Computed values

According to harmonic transition-state theory on r2SCAN+rVV10//rev-vdW-DF2, the reaction SiH* → H* + Si* on Si-terminated hexagonal MoSi2(10-11) (remark: the same calculation in rev-vdW-DF2 missed its lab check on barriers) has a log10 of the forward rate constant in s⁻¹ (200 °C) of 6.1, a log10 of the forward rate constant in s⁻¹ (300 °C) of 7.4, a log10 of the forward rate constant in s⁻¹ (400 °C) of 8.2 and a log10 of the backward rate constant in s⁻¹ (300 °C, per site at unit coverages) of 5.0.
At the harmonic transition-state theory on RPBE//rev-vdW-DF2 level, the dissociation of adsorbed cyclo[CH(O)CHCHCHCH] into adsorbed Cp and O on Rh(111) shows a log10 of the forward rate constant in s⁻¹ (200 °C) of 6.1, a log10 of the forward rate constant in s⁻¹ (300 °C) of 7.4, a log10 of the forward rate constant in s⁻¹ (400 °C) of 8.2 and a log10 of the backward rate constant in s⁻¹ (300 °C, per site at unit coverages) of -1.4.
According to harmonic transition-state theory on rev-vdW-DF2, the reaction Ta(CH3)2(NH3)Cl2* → Ta(CH3)(NH3)Cl2* + CH3* on N-terminated ε-TaN(10-11) (remark: this method missed its lab check on barriers) has a log10 of the forward rate constant in s⁻¹ (200 °C) of 7.9, a log10 of the forward rate constant in s⁻¹ (300 °C) of 8.7, a log10 of the forward rate constant in s⁻¹ (400 °C) of 9.2 and a log10 of the backward rate constant in s⁻¹ (300 °C, per site at unit coverages) of 1.9.
According to harmonic transition-state theory on r2SCAN+rVV10//rev-vdW-DF2, the reaction Ru(EtCp)2* → Ru(cyclo[C(CHCH3)CHCHCHCH])(EtCp)* + H* on Ru(0001) precovered with 1.3 (EtCp) per nm² (1.59 nm² cell) (remark: the same calculation in rev-vdW-DF2 missed its lab check on clean surfaces' barriers; may be too fast, as any rise to the separated fragments isn't counted) has a log10 of the forward rate constant in s⁻¹ (200 °C) of 8.7, a log10 of the forward rate constant in s⁻¹ (300 °C) of 9.5 and a log10 of the forward rate constant in s⁻¹ (400 °C) of 10.0.
At the harmonic transition-state theory on r2SCAN+rVV10//rev-vdW-DF2 level, the reaction CH2CHCH2* → CH2CH* + CH2* on Si-terminated PtSi(011) (axes b < a < c) (remark: the same calculation in rev-vdW-DF2 missed its lab check on barriers) shows a log10 of the forward rate constant in s⁻¹ (200 °C) of -6.9, a log10 of the forward rate constant in s⁻¹ (300 °C) of -3.2, a log10 of the forward rate constant in s⁻¹ (400 °C) of -0.6 and a log10 of the backward rate constant in s⁻¹ (300 °C, per site at unit coverages) of 2.5.
According to harmonic transition-state theory on rev-vdW-DF2, (CH3)2NNH2(ad) → CH3N(CH2)NH2(ad) + H(ad) on β-Mo2N(001) (Mo/N-terminated) (remark: this method missed its lab check on barriers) has a log10 of the forward rate constant in s⁻¹ (200 °C) of 7.2, a log10 of the forward rate constant in s⁻¹ (300 °C) of 8.1, a log10 of the forward rate constant in s⁻¹ (400 °C) of 8.8, a log10 of the backward rate constant in s⁻¹ (300 °C, per site at unit coverages) of 2.6 and a log10 of the reaction probability per collision from the gas (300 °C) of 0.0.
At the harmonic transition-state theory on rev-vdW-DF2 level, WOI* → WO* + I* on the Si-terminated tetragonal WSi2(112) surface (remark: this method missed its lab check on barriers; the surface itself rearranges) shows a log10 of the forward rate constant in s⁻¹ (200 °C) of 6.3, a log10 of the forward rate constant in s⁻¹ (300 °C) of 7.4, a log10 of the forward rate constant in s⁻¹ (400 °C) of 8.1 and a log10 of the backward rate constant in s⁻¹ (300 °C, per site at unit coverages) of 8.2.
According to harmonic transition-state theory on optB88-vdW//rev-vdW-DF2, cyclo[CH(O)CHCHCHCH]_ads → cyclo[CCHCH(O)CHCH]_ads + H_ads at the molybdenum (321) surface (remark: the same calculation in rev-vdW-DF2 missed its lab check on barriers) has a log10 of the forward rate constant in s⁻¹ (200 °C) of 5.0, a log10 of the forward rate constant in s⁻¹ (300 °C) of 6.4, a log10 of the forward rate constant in s⁻¹ (400 °C) of 7.4 and a log10 of the backward rate constant in s⁻¹ (300 °C, per site at unit coverages) of 4.3.
According to harmonic transition-state theory on r2SCAN+rVV10//rev-vdW-DF2, the reaction Al(CH3)3* + ScBr3* → Al(CH3)3Br* + ScBr2* on Al/Sc-terminated Al3Sc(111) (remark: the same calculation in rev-vdW-DF2 missed its lab check on barriers; the saddle is only one stage's, and another may be higher; DFT didn't follow the whole path) has a log10 of the forward rate constant in s⁻¹ (200 °C, per site at unit coverages) of 1.8, a log10 of the forward rate constant in s⁻¹ (300 °C, per site at unit coverages) of 4.0 and a log10 of the forward rate constant in s⁻¹ (400 °C, per site at unit coverages) of 5.6.
At the harmonic transition-state theory on r2SCAN+rVV10//rev-vdW-DF2 level, the Al(C2H5)F2* → Al(C2H5)F* + F* step on the Al-terminated γ-TiAl(110) slab (remark: the same calculation in rev-vdW-DF2 missed its lab check on barriers; the slab's lower magnetic state isn't used) shows a log10 of the forward rate constant in s⁻¹ (200 °C) of 5.6, a log10 of the forward rate constant in s⁻¹ (300 °C) of 6.9, a log10 of the forward rate constant in s⁻¹ (400 °C) of 7.8, a log10 of the backward rate constant in s⁻¹ (300 °C, per site at unit coverages) of 10.8 and a log10 of the reaction probability per collision from the gas (300 °C) of 0.0.
At the harmonic transition-state theory on rev-vdW-DF2 level, the reaction TiF* + H* → Ti* + HF* on Al-terminated Al3Ti(110) (remark: this method missed its lab check on barriers; a lower minimum lies just before the saddle) shows a log10 of the forward rate constant in s⁻¹ (200 °C, per site at unit coverages) of -13.0, a log10 of the forward rate constant in s⁻¹ (300 °C, per site at unit coverages) of -8.3 and a log10 of the forward rate constant in s⁻¹ (400 °C, per site at unit coverages) of -5.1.
According to harmonic transition-state theory on rev-vdW-DF2, the reaction CF3C(O)O* → CF3* + CO2* on Ir(211) (remark: this method missed its lab check on barriers) has a log10 of the forward rate constant in s⁻¹ (200 °C) of -8.3, a log10 of the forward rate constant in s⁻¹ (300 °C) of -4.5, a log10 of the forward rate constant in s⁻¹ (400 °C) of -1.8 and a log10 of the backward rate constant in s⁻¹ (300 °C, per site at unit coverages) of -6.5.
According to harmonic transition-state theory on r2SCAN+rVV10//rev-vdW-DF2, the reaction HCN* → CN* + H* on Al-terminated θ-CuAl2(001) (remark: the same calculation in rev-vdW-DF2 missed its lab check on barriers; the surface itself rearranges) has a log10 of the forward rate constant in s⁻¹ (200 °C) of 6.5, a log10 of the forward rate constant in s⁻¹ (300 °C) of 7.8, a log10 of the forward rate constant in s⁻¹ (400 °C) of 8.7, a log10 of the backward rate constant in s⁻¹ (300 °C, per site at unit coverages) of 8.2 and a log10 of the reaction probability per collision from the gas (300 °C) of 0.0.
According to harmonic transition-state theory on rev-vdW-DF2, the surface reaction OH* → H* + O* on the Si-terminated MnP-type RhSi(011) surface (axes b < a < c) (remark: this method missed its lab check on barriers) has a log10 of the forward rate constant in s⁻¹ (200 °C) of -1.9, a log10 of the forward rate constant in s⁻¹ (300 °C) of 0.6, a log10 of the forward rate constant in s⁻¹ (400 °C) of 2.4 and a log10 of the backward rate constant in s⁻¹ (300 °C, per site at unit coverages) of 9.7.
At the harmonic transition-state theory on rev-vdW-DF2 level, the reaction Ti(CH3CH(CH3)O)3(NH3)* → Ti(CH3CH(CH3)O)3(NH2)* + H* on N/Ti-terminated TiN(100) (remark: this method missed its lab check on barriers) shows a log10 of the forward rate constant in s⁻¹ (200 °C) of 7.2, a log10 of the forward rate constant in s⁻¹ (300 °C) of 8.0, a log10 of the forward rate constant in s⁻¹ (400 °C) of 8.7 and a log10 of the backward rate constant in s⁻¹ (300 °C, per site at unit coverages) of 1.4.
At the harmonic transition-state theory on optB88-vdW//rev-vdW-DF2 level, Al(Me-amd)I2(a) → AlI2(a) + Me-amd(a) over IrAl(110) with Al/Ir termination (Me-amd: N,N'-dimethylacetamidinate) (remark: the same calculation in rev-vdW-DF2 missed its lab check on barriers; an adsorbate has partly split) shows a log10 of the forward rate constant in s⁻¹ (200 °C) of 9.7, a log10 of the forward rate constant in s⁻¹ (300 °C) of 10.5 and a log10 of the forward rate constant in s⁻¹ (400 °C) of 10.9.
At the harmonic transition-state theory on RPBE//rev-vdW-DF2 level, *SiCl2N(CH3)2 → *SiClN(CH3)2 + *Cl on C54-TiSi2(111) (Si-terminated) shows a log10 of the forward rate constant in s⁻¹ (200 °C) of 5.4, a log10 of the forward rate constant in s⁻¹ (300 °C) of 6.6, a log10 of the forward rate constant in s⁻¹ (400 °C) of 7.5 and a log10 of the backward rate constant in s⁻¹ (300 °C, per site at unit coverages) of 8.7.
At the harmonic transition-state theory on r2SCAN+rVV10//rev-vdW-DF2 level, RhI3(a) → RhI2(a) + I(a) on RhAl(110)-Al/Rh (remark: the same calculation in rev-vdW-DF2 missed its lab check on barriers) shows a log10 of the forward rate constant in s⁻¹ (200 °C) of 11.3, a log10 of the forward rate constant in s⁻¹ (300 °C) of 11.5, a log10 of the forward rate constant in s⁻¹ (400 °C) of 11.6, a log10 of the backward rate constant in s⁻¹ (300 °C, per site at unit coverages) of 9.1 and a log10 of the reaction probability per collision from the gas (300 °C) of 0.0.
At the harmonic transition-state theory on optB88-vdW//rev-vdW-DF2 level, CHNC(CH3)NC* → CH3C(N)NC* + CH* on Al/Co-terminated CoAl(110) (remark: the same calculation in rev-vdW-DF2 missed its lab check on barriers) shows a log10 of the forward rate constant in s⁻¹ (200 °C) of 3.1, a log10 of the forward rate constant in s⁻¹ (300 °C) of 4.7 and a log10 of the forward rate constant in s⁻¹ (400 °C) of 5.9.